With HSE06, we obtain for In₂AlGaO₆ (R3) (remark: doubtful: it includes the strain energy of another functional's geometry) a mixing energy relative to InGaO₃ and InAlO₃ in the R3c structure of 3.445 meV atom⁻¹.